DFT results

* Al2SbTe4 (space group P4/nnc): r²SCAN+rVV10 heat of formation -0.41 eV atom⁻¹
* Y2NiIrAl4 (space group Amm2): r2SCAN meta-GGA ε″ (interband, 0.5 eV) 59, ε″ (interband, 0.75 eV) 30, ε″ (interband, 1 eV) 21, ε″ (interband, 1.25 eV) 22, ε″ (interband, 1.5 eV) 25, ε″ (interband, 2 eV) 17
* Cu5As2 (space group Ibam): r2SCAN meta-GGA resistivity–mean free path product along the worst axis 14.9 ×10⁻¹⁶ Ω m²
* AcPuSe2 (space group R-3m): r²SCAN+rVV10 μ_0M 0.59 T, degree of spin polarisation at the Fermi energy 52 %